Simulation summary

At the binary-encounter-Bethe (BEB) theory on G0W0 levels//ωB97X-D3(BJ) level, gaseous P(NMe2)3 (name: tris(dimethylamino)phosphine) (remark: not checked against measurements) shows a 50 eV total electron ionisation (EI) cross-section of 28.5 Å², a 70 eV total electron ionisation (EI) cross-section of 30.0 Å², a 100 eV total electron ionisation (EI) cross-section of 29.0 Å², a 200 eV total electron ionisation (EI) cross-section of 22.8 Å², a 500 eV total electron ionisation (EI) cross-section of 13.2 Å² and a 1000 eV total electron ionisation (EI) cross-section of 7.99 Å².